| Compound | Space group | System | Method | Remark | Result |
|---|---|---|---|---|---|
| sphalerite-structure AlN:(Mg,Mo) with 37.5 at.% Mg and 12.5 at.% Mo relative to all cations | - | stress-free, one quasi-random Al24Mg18Mo6N48 cell | r²SCAN+rVV10 | - | V per cation 23.35 Å³ |
| Ta(110) (clean surface) | - | ordered monolayer of the amine C12H27N (R-NH2 → RNH2*, R = dodecyl), 3.72 molecules per nm², 2 per cell | rev-vdW-DF2 | - | gauche defect count of the molecular tails 0 per cell; average number of bonds anchoring the adsorbate to the surface 1 per molecule; average N–Ta bond length (molecule–surface) 2.33 Å |
| 4H-carborundum | - | Nb on the Si site, 4H polytype, charge 0, spin 1/2, on the quasi-cubic site of Si, about C1 symmetry, nucleus: Si with 4 C at 1.86 to 1.89 Å, 3.21 Å from the atom with the most spin | DFT-HSE06 | not fully relaxed; the isotropic part lacks core polarization | isotropic hyperfine constant a(²⁹Si) -52.6 MHz; anisotropic part b of the silicon-29 hyperfine interaction (where A∥ = a + 2b) -2.38 MHz |
| amorphous InZnO_x (In/Zn = 2/1) | - | O atom (bonded to 1 In and 3 Zn; 2.70 Å from the defect) at an O vacancy (charge 0; the missing O was bonded to 1 In and 2 Zn; nearest metals Zn at 1.7 Å, In at 1.8 Å, Zn at 2.4 Å, In at 3.5 Å and In at 3.5 Å) | DFT-r2SCAN | not checked against measurements; a learned potential made the glass; includes a lasting rearrangement of the glass; with the core hole its sign may differ | initial-state contribution to the O 1s binding energy shift from the average over O atoms in the defect-free film 0.00 eV; initial-state contribution to the O 1s binding energy shift, referenced to the same atom with no defect present 0.30 eV |
| monoclinic zirconium(IV) oxide | P2<sub>1</sub>/c | Al on the Zr site adjacent to Cl on the O site, charge -1, spin 1/2, on the O site with 3 Zr at a mean 2.09 Å, about C1 symmetry, nucleus: Zr with 6 O at 2.11 to 2.29 Å and 1 Cl at 2.52 Å, with the most spin | PBEsol on HSE06 geometries | not checked against measurements | ⁹¹Zr nuclear quadrupole coupling constant (NQCC) -19.6 MHz |
| tetragonal zirconium(IV) silicate (ZrSiO<sub>4</sub>) | I4<sub>1</sub>/amd | La on the Zr site, net spin 2 μB at charge +1 and 1 μB at charge 0 | DFT-r2SCAN | less sure for a partly filled level; one charge would lose its carrier to a band; depends on the cell's size; such barriers missed their lab check, and real ones can be far lower | classical hole-capture energy barrier from the crossing of the configuration-coordinate curves, initial charge 0 0.14 eV; Marcus activation energy for hole capture by the defect in charge state 0 0.14 eV |
| the reaction Zn(C2H5)2* → Zn(C2H5)* + C2H5* on Mo(110) precovered with 5.3 I per nm² | - | 1.12 nm² cell | optB88-vdW//rev-vdW-DF2 | the same calculation in rev-vdW-DF2 missed its lab check on clean surfaces' barriers | forward barrier E<sub>a</sub>,fwd, referenced to the adsorbed reactant 0.08 eV; energy of the activated complex relative to the reactant in the gas phase -0.82 eV; change in transition-state energy from the clean surface, with both energies relative to the gas 0.87 eV |
| decomposition of SiH<sub>3</sub>Cl* to SiH<sub>2</sub>Cl* + H* over silicon-terminated TaSi<sub>2</sub>(10-12) with preadsorbed bromine (7.9 atoms/nm²) | - | 1.53 nm² cell | rev-vdW-DF2 | this method missed its lab check on clean surfaces' barriers; the surface itself rearranges; the layer rearranges into a higher form than its reference, and a lower one may exist; an adsorbed state may be short-lived; the layer has a lower arrangement that the search missed; may include a further rebuilding of the surface | reverse reaction barrier with respect to separately adsorbed products 0.87 eV |
| initially bare TiN(100), after adding 8.4 Cl per nm² | - | one impact of a neutral 25 eV Ar atom, incident along the normal, on a line that passes 1.36 Å from Cl 2.2 Å above the top and 1.01 Å from N 0.3 Å below the top, slab at 0 K, at the moment of the greatest force on the projectile | r²SCAN+rVV10 on r²SCAN geometries | not checked against measurements; one trajectory, not a mean | relative potential energy (reference: substrate at rest, projectile far from the surface) 12.49 eV |
| amorphous SiO2 of ordinary density, built by bond switching | - | reaction Si-O + H2 → Si-H + H-O of one molecule with one Si-O bond, at one 1.61 Å bond picked as typical, with the attacked Si bonded to 4 O, and the leaving O to 2 Si at an angle of 146° to the bond | PBE0-D3(BJ) on r²SCAN+rVV10 geometries | barely checked against measurements; the glass is a bond-switching model; probably about 0.2 eV too low, to judge by coupled cluster on molecules | barrier height ΔE‡ relative to the infinitely separated molecule and glass 2.46 eV; transition-state energy above the molecule's lowest state beside the bond 2.40 eV |
| alpha-quartz GeO2 | P3121 | interstitial H next to interstitial H, charge +1, spin 1/2, about C1 symmetry | DD-PBE0 on HSE06 geometries | this charge is never the stable one | net unpaired spin on all germanium atoms combined 0.51 electrons; net unpaired spin on all hydrogen atoms combined 0.02 electrons; net unpaired spin on all oxygen atoms combined 0.47 electrons |
| m-HfO<sub>2</sub>(-111) (bare, then O exchanged for 2 F, 3.1/nm²) | - | recoil ejection of Hf from the surface, kick along the outward normal to the Hf atom, which has 4 Hf-O and 3 Hf-F bonds to the surface and lies 1.78 Å below the highest atom, 1.31 nm² cell at 0 K, one trajectory after a recoil of 23.71 eV, the departing fragment being the kicked atoms with any ligands that hung on them, less any that have broken away | r²SCAN molecular dynamics | - | greatest force pulling the departing fragment back 7.75 eV/Å; rise of the departing fragment at the peak restoring force 2.11 Å |
| the reaction SiH2I2* → SiH2I* + I* on Si-terminated Mo3Si(110) precovered with 3.0 CO per nm² | - | 1.35 nm² cell | harmonic transition-state theory on r²SCAN+rVV10//rev-vdW-DF2 | the same calculation in rev-vdW-DF2 missed its lab check on clean surfaces' barriers; it may split as it lands | log10(k<sub>f</sub>/s⁻¹) at 200 °C 11.1; log10(k<sub>f</sub>/s⁻¹) at 300 °C 11.4; log10(k<sub>f</sub>/s⁻¹) at 400 °C 11.6 |
| gaseous LaCl2(NiPr2) | - | name: dichloro(diisopropylamido)lanthanum | ωB97M-V//ωB97X-D3(BJ) | - | N 2p weight in the hole orbital created by vertical ionization 69 %; H 1s weight in the hole orbital created by vertical ionization 9 %; C 2p weight in the hole orbital created by vertical ionization 8 %; La 5d weight in the hole orbital created by vertical ionization 6 %; root-mean-square (RMS) radius of the orbital from which the electron is removed in vertical ionization 1.7 Å |
| silicon vacancy (V_Si) in the vicinity of the Si(001)-Si<sub>2</sub>N<sub>2</sub>O interface | - | 3.5 Å into the Si from interface 1, at a site bonded to 4 Si | DFT-HSE06 | one site in one model; a broken-symmetry spin state | net magnetic moment (spin only) in charge state +2 0.00 μ_B; d(Si–Si), shortest across the vacancy in the +2 charge state 4.30 Å; max. Hirshfeld spin per atom (Si, q = +2) -0.39 μ_B |
| diamond-cubic germanium | Fd-3m | vacancy adjacent to interstitial Li, net spin 2 μB at charge -1 and 1 μB at charge -2 | DFT-r2SCAN | the spin is unsure; depends on the cell's size; less sure for a partly filled level; such values missed their lab check | PL FWHM (0 K, hole capture, initial charge -2) 0.05 eV |
| vacuum-separated Hf<sub>0.5</sub>Zr<sub>0.5</sub>O<sub>2</sub> (-111) slab containing 6 cation layers and constructed from the monoclinic structure (space group P21/c) | - | Hf and Zr in alternate planes, with 2 H2O taken up on each face, doped with 1 Ge for Hf per 44 Å² cell, dopants in the second cation layer at the face with the higher vacuum level before doping | LDA on r²SCAN+rVV10 geometries | the same calculation in r2SCAN+rVV10 missed its lab check | ΔE<sub>seg</sub>(Ge) relative to the middle of the film, < 0 if favorable -0.124 eV per Ge |
| beta-trisilicon tetranitride | P6<sub>3</sub>/m | Hf on the Si site adjacent to a N vacancy, on the N site with 3 Si neighbours at a mean 1.74 Å, net spin 1 μB at charge -2 and 0 μB at charge -3 | DFT-r2SCAN | such values missed their lab check | structural relaxation energy of the q = -2 state from the atomic positions of the q = -3 state 1.06 eV; Huang–Rhys factor for lattice relaxation after the charge-state change -3 → -2, evaluated in charge state -2 20; ħΩ (charge -2, -2/-3 configuration coordinate) 47 meV; structural relaxation energy of the q = -3 state from the atomic positions of the q = -2 state 0.68 eV; Huang–Rhys factor for lattice relaxation after the charge-state change -2 → -3, evaluated in charge state -3 15; ħΩ (charge -3, -2/-3 configuration coordinate) 35 meV |
| HfZrO4 | P21 | Se on O's site, an ordered alloy, on the 2a site with 2 Zr + 1 Hf + 1 O neighbours at a mean 2.21 Å, in the growth that favours it most, with chemical potentials relative to the elements of -0.21 eV for Se and -3.46 eV for O | r²SCAN with HSE06 band edges | not checked against measurements | defect formation energy at the valence band maximum (q = +3) -1.49 eV; defect formation energy at the valence band maximum (q = +2) -0.55 eV; defect formation energy at the valence band maximum (q = +1) 1.58 eV; defect formation energy at the valence band maximum (q = 0) 3.49 eV; formation energy with the Fermi level at midgap 3.49 eV |
| bilayer with SnS<sub>2</sub> below and HfSSe above, AbC BaC stacking, HfSSe layered S-Hf-Se from the bottom | - | sites lettered from the bottom, anions in capitals, strained to a common lattice | HSE06 on r²SCAN+rVV10 geometries | not checked against measurements | valence band maximum at the Γ point with respect to the top-surface vacuum level -6.333 eV; fraction of the VBM probability density in layer 1 from the bottom 0.00 %; fraction of the VBM probability density in layer 2 from the bottom 100 %; CBM at M vs. vacuum (top surface) -4.999 eV; share of the CBM partial charge density in layer 1 from the bottom 99 %; share of the CBM partial charge density in layer 2 from the bottom 1 % |
| polar Pca2_1 Hf<sub>0.5</sub>Zr<sub>0.5</sub>O<sub>2</sub>(001) slab between the N faces of two TiN(111) electrodes shorted together | - | 8 cation planes thick, ordered alloy, rock-salt TiN strained to fit the film, abrupt single-domain model, polarization counted from cubic fluorite, with 1/2 O added for each outermost cation at its top interface, polarized toward the top interface, planes counted from the interface that the polarization points away from | r²SCAN+rVV10 | not checked against measurements; an electrode reconstructed | out-of-plane polar displacement of cations relative to anions in cation layer 2 0.30 Å; out-of-plane polar displacement of cations relative to anions in cation layer 3 0.31 Å; out-of-plane polar displacement of cations relative to anions in cation layer 4 0.31 Å; out-of-plane polar displacement of cations relative to anions in cation layer 5 0.31 Å; out-of-plane polar displacement of cations relative to anions in cation layer 6 0.31 Å; out-of-plane polar displacement of cations relative to anions in cation layer 7 0.33 Å |
| gas-phase dissociative electron attachment e⁻ + MgCl(OtBu) → MgCl⁻ + OtBu | - | - | CCSD(T)//ωB97X-D3(BJ) | not checked against measurements | E<sub>th</sub> (thermochemical, 0 K) 2.71 eV |
| a-SiO<sub>2</sub>/β-Ga<sub>2</sub>O<sub>3</sub>(-201) | - | O atom (bonded to 3 Ga at 1.89 to 1.93 Å; 3.0 Å from the defect's centre; 1.4 Å into the β-Ga2O3 from the interface) at interstitial H (charge -1; 1.1 Å into the β-Ga2O3 from the interface) in a stack | HSE06 ΔSCF | atoms' shifts narrowly missed their lab check; one small model of the interface; includes a wider rearrangement of the stack; a lower structure may be missing | O 1s BE shift vs. the same atom without the defect -0.23 eV |
| wurtzite AlN with Mg on 8.33% of the cation sites and Si on 8.33% of the cation sites | - | (0001) film at +1% biaxial strain, one quasi-random Al40Mg4Si4N48 cell, lowest unconstrained path found for polarization reversal in 48 formula units | DFT (LDA) | not checked against measurements | ferroelectric switching barrier 84.1 meV per formula unit |